DFT-r2SCAN gives intermetallic Ti4Nb3MoFe4 (P2/m, no. 10) a density ρ of 7.267 g/cm^3, an avg. NN distance rNN of 2.524 angstrom, an a-axis lattice constant of 5.376 angstrom, a unit cell dimension b of 5.179 angstrom, a lattice parameter c of 6.480 angstrom and a lattice angle β of the conventional cell of 90.09 °. DFT-r2SCAN predicts that V12Mo2SiGe (Fm-3, no. 202) has a density ρ of 6.920 g/cm^3, an avg. NN distance rNN of 2.454 angstrom, an a-axis lattice constant of 9.538 angstrom, an avg. distance from Si to its 12 NNs of 2.647 angstrom and an avg. distance from Ge to its 12 NNs of 2.686 angstrom. DFT-r2SCAN predicts that Hf8B5C3 (I4/mmm) has a density ρ of 11.78 g/cm^3, an avg. NN distance rNN of 2.352 angstrom, an a-axis lattice constant of 6.717 angstrom, a lattice parameter c of 9.484 angstrom, an avg. distance from C to its 6 NNs of 2.357 angstrom and an avg. distance from B to its 6 NNs of 2.384 angstrom. DFT-r2SCAN gives Hf3ZrRh4Cu4Zn4 (I222, no. 23) a density ρ of 10.83 g/cm^3, an avg. NN distance rNN of 2.724 angstrom, an a-axis lattice constant of 5.638 angstrom, a unit cell dimension b of 7.498 angstrom, a lattice parameter c of 11.27 angstrom and an avg. distance from Hf to its 12 NNs of 2.760 angstrom. DFT-r2SCAN gives Y4Ag4Se3STe4 (Cm, no. 8) a density ρ of 6.037 g/cm^3, an avg. NN distance rNN of 2.793 angstrom, an a-axis lattice constant of 23.85 angstrom, a unit cell dimension b of 4.578 angstrom, a lattice parameter c of 7.941 angstrom and a lattice angle β of the conventional cell of 96.35 °. DFT-r2SCAN predicts that Cu4MoSO10 (Cm, no. 8) has a density ρ of 4.446 g/cm^3, an avg. NN distance rNN of 1.727 angstrom, an a-axis lattice constant of 9.373 angstrom, a unit cell dimension b of 6.424 angstrom, a lattice parameter c of 7.903 angstrom and a lattice angle β of the conventional cell of 121.7 °. DFT-r2SCAN gives the strontium lanthanum lutetium fluoride Sr2LaLuF10 (C2, no. 5) a density ρ of 5.695 g/cm^3, an avg. NN distance rNN of 2.329 angstrom, an a-axis lattice constant of 4.320 angstrom, a unit cell dimension b of 15.92 angstrom, a lattice parameter c of 5.766 angstrom and a lattice angle β of the conventional cell of 93.06 °. DFT-r2SCAN gives InGa4AlP4Sb2 (Cm, no. 8) a density ρ of 4.554 g/cm^3, an avg. NN distance rNN of 2.427 angstrom, an a-axis lattice constant of 21.13 angstrom, a unit cell dimension b of 4.076 angstrom, a lattice parameter c of 7.071 angstrom and a lattice angle β of the conventional cell of 109.4 °. DFT-r2SCAN predicts that HfZr3Ti2Ni2 (I4mm) has a density ρ of 7.680 g/cm^3, an avg. NN distance rNN of 2.804 angstrom, an a-axis lattice constant of 4.459 angstrom, a lattice parameter c of 14.47 angstrom, an avg. distance from Hf to its 13 NNs of 2.975 angstrom and an avg. distance from Zr to its 13 NNs of 2.995 angstrom. DFT-r2SCAN predicts that Ti8Al2CN3O2 (Cm, no. 8) has a density ρ of 4.718 g/cm^3, an avg. NN distance rNN of 2.182 angstrom, an a-axis lattice constant of 24.31 angstrom, a unit cell dimension b of 2.990 angstrom, a lattice parameter c of 5.183 angstrom and a lattice angle β of the conventional cell of 102.3 °. DFT-r2SCAN predicts that intermetallic Lu3Sc3Ru4Al2 (I4/mmm, no. 139) has a density ρ of 8.377 g/cm^3, an avg. NN distance rNN of 2.829 angstrom, an a-axis lattice constant of 4.707 angstrom, a lattice parameter c of 20.01 angstrom, an avg. distance from Sc to its 13 NNs of 3.038 angstrom and an avg. distance from Lu to its 13 NNs of 3.037 angstrom. DFT-r2SCAN predicts that ZrTi7O4 (P3m1) has a density ρ of 5.351 g/cm^3, an avg. NN distance rNN of 2.150 angstrom, an a-axis lattice constant of 5.999 angstrom, a lattice parameter c of 4.881 angstrom, an avg. distance from Ti to its 3 NNs of 2.159 angstrom and an avg. distance from Zr to its 3 NNs of 2.247 angstrom. DFT-PBEsol predicts that LiCu2TaSe3S (Cm, no. 8) has a density ρ of 5.115 g/cm^3, an avg. NN distance rNN of 2.367 angstrom, an a-axis lattice constant of 7.932 angstrom, a unit cell dimension b of 7.791 angstrom, a lattice parameter c of 6.140 angstrom and a lattice angle β of the conventional cell of 92.00 °. When Ga2Te5 (tetragonal, I4/m) is measured, the density is 5.85 g/cm³. r2SCAN+D3(BJ) predicts that Ga2Te5 (digallium pentatelluride) (C2/m, no. 12) has a density ρ of 5.746 g/cm^3, an avg. NN distance rNN of 2.663 angstrom, an a-axis lattice constant of 13.38 angstrom, a unit cell dimension b of 4.172 angstrom, a lattice parameter c of 9.969 angstrom and a lattice angle β of the conventional cell of 126.2 °. DFT-r2SCAN gives Li2GeSO2 (Cc) a density ρ of 3.183 g/cm^3, an avg. NN distance rNN of 1.891 angstrom, an a-axis lattice constant of 5.699 angstrom, a unit cell dimension b of 10.33 angstrom, a lattice parameter c of 5.778 angstrom and a lattice angle β of the conventional cell of 112.6 °. DFT-r2SCAN predicts that Zr2Hf4SeS (Amm2, no. 38) has a density ρ of 10.65 g/cm^3, an avg. NN distance rNN of 2.723 angstrom, an a-axis lattice constant of 8.526 angstrom, a unit cell dimension b of 3.616 angstrom, a lattice parameter c of 10.19 angstrom and an avg. distance from S to its 9 NNs of 2.757 angstrom. HSE06+D3 predicts that In2Al5GaTe2Se2S4 (Cm, no. 8) has a density ρ of 3.881 g/cm^3, an avg. NN distance rNN of 2.454 angstrom, an a-axis lattice constant of 34.12 angstrom, a unit cell dimension b of 3.795 angstrom, a lattice parameter c of 6.540 angstrom and a lattice angle β of the conventional cell of 99.69 °. r2SCAN+rVV10 gives MnPtSe2S2 (P2/m, no. 10) (remark: not the ground state) a density ρ of 6.458 g/cm^3, an avg. NN distance rNN of 2.404 angstrom, an a-axis lattice constant of 5.607 angstrom, a unit cell dimension b of 3.553 angstrom, a lattice parameter c of 6.093 angstrom and a lattice angle β of the conventional cell of 90.80 °. DFT-r2SCAN gives HfNbVMoO6 (R3, no. 146) a density ρ of 7.346 g/cm^3, an avg. NN distance rNN of 2.074 angstrom, an a-axis lattice constant of 5.331 angstrom, a lattice parameter c of 14.17 angstrom, an avg. distance from V to its 6 NNs of 2.098 angstrom and an avg. distance from Nb to its 6 NNs of 2.152 angstrom. DFT-r2SCAN gives the calcium magnesium copper selenide Ca3MgCuSe5 (Imm2, no. 44) a density ρ of 4.276 g/cm^3, an avg. NN distance rNN of 2.793 angstrom, an a-axis lattice constant of 4.027 angstrom, a unit cell dimension b of 5.762 angstrom, a lattice parameter c of 20.18 angstrom and an avg. distance from Mg to its 6 NNs of 2.837 angstrom. DFT-PBEsol predicts that the potassium sodium manganese hydride KNaMnH6 (F-43m, no. 216) has a density ρ of 1.780 g/cm^3, an avg. NN distance rNN of 1.885 angstrom, an a-axis lattice constant of 7.716 angstrom, an avg. distance from K to its 12 NNs of 2.743 angstrom and an avg. distance from Na to its 12 NNs of 2.743 angstrom. DFT-PBEsol predicts that the rubidium thallium terbium sulfide Rb2TlTb3S6 (C2/m, no. 12) has a density ρ of 5.533 g/cm^3, an avg. NN distance rNN of 2.862 angstrom, an a-axis lattice constant of 6.957 angstrom, a unit cell dimension b of 12.05 angstrom, a lattice parameter c of 7.831 angstrom and a lattice angle β of the conventional cell of 107.2 °. DFT-PBEsol predicts that the mercury magnesium cadmium telluride Hg2MgCd5Te8 (Pm, no. 6) has a density ρ of 6.093 g/cm^3, an avg. NN distance rNN of 2.806 angstrom, an a-axis lattice constant of 7.947 angstrom, a unit cell dimension b of 4.602 angstrom, a lattice parameter c of 15.21 angstrom and a lattice angle β of the conventional cell of 100.1 °. When LaHO2 (P21/m) is measured, the density is 5360 kg/m³, or 5.36 g/cm³ (monoclinic). DFT-r2SCAN gives LaHO2 (P21/m, no. 11) a density ρ of 5.335 g/cm^3, an avg. NN distance rNN of 1.684 angstrom, an a-axis lattice constant of 4.443 angstrom, a unit cell dimension b of 3.935 angstrom, a lattice parameter c of 6.413 angstrom and a lattice angle β of the conventional cell of 107.3 °.